First-principles data

wz-AlN with La on 8.33% of all cation sites, added plane by plane to adjacent (0001) layers, relaxed lattice, Al₄₄La₄N₄₈ simulation cell / LDA (remark: not checked against measurements) / a 3.152 angstrom / unit-cell parameter c 5.066 angstrom
ZnO (wurtzite), Be content 8.33% of cation sites, (0001) film, +1% biaxial strain, one Zn₄₄Be₄O₄₈ SQS / LDA (remark: not checked against measurements) / a 3.173 angstrom / unit-cell parameter c 5.031 angstrom
Mg-doped anatase TiO₂ (1 Mg substituting for Ti and 1 interstitial Mg per 8 formula units), space group P1, fully optimized lattice, most stable atomic arrangement found, axes referred to ideal anatase with a ≤ b / r²SCAN+rVV10 (remark: not checked against measurements) / lattice constant a 3.816 angstrom / unit cell parameter b 3.919 angstrom / c-axis length 9.309 angstrom / Vf.u. 34.80 Å3 / maximum angular distortion of the unit cell from 90° 0.5 °
wurtzite AlN alloyed with Mg and W at 12.5% and 4.17% of the cation sites, respectively, fully relaxed, single Al₄₀Mg₆W₂N₄₈ SQS / PBEsol (remark: not checked against measurements) / a 3.167 angstrom / unit-cell parameter c 5.000 angstrom
layered hexagonal (held flat) Al0.75Sc0.25N with Gd on 2.08% of the cation sites, stress-free, one quasi-random Al35Sc12GdN48 cell / LDA (remark: not checked against measurements) / a 3.392 angstrom / unit-cell parameter c 4.223 angstrom
Zn₀.₆₇Mg₀.₃₃O (wurtzite), Be content 8.33% of cation sites, fully relaxed, single Zn₂₈Mg₁₆Be₄O₄₈ SQS / LDA (remark: not checked against measurements) / a 3.162 angstrom / unit-cell parameter c 5.043 angstrom
HfNiSi [#62], lattice parameters b < a < c / r²SCAN / lattice constant a 6.393 angstrom / unit-cell parameter b 3.771 angstrom / c-axis length 7.179 angstrom
wurtzite GaN alloyed with Ca and Si at 8.33% and 8.33% of the cation sites, respectively, (0001) film, +2% biaxial strain, one Ga₄₀Ca₄Si₄N₄₈ SQS / LDA (remark: not checked against measurements) / a 3.240 angstrom / unit-cell parameter c 5.108 angstrom